ZrSnSe4, 2D sheet / PBEsol / ionization potential: 5.9 eV
ScGaAl2N4 (space group Cmmm, No. 65), germanium-on-gallium substitution, site fraction 1/4 / r2SCAN (remark: doubtful) / total spin moment m_s of the cell: 0.067 μ_B / maximum site-projected spin moment: 0.044 μ_B
ZrRuPdGa (space group I-4m2, No. 119), neutral ruthenium on the zirconium site, supercell of 32 atoms / r2SCAN / electronic DOS in a window of about ±0.4 eV centered on the Fermi energy: 0.436 states/eV per atom
LuScZrO5 (space group Cmc2_1, No. 36), neutral vacancy on the lutetium sublattice, supercell of 32 atoms / PBEsol / total spin moment m_s of the cell: 3 μ_B / maximum site-projected spin moment: 0.656 μ_B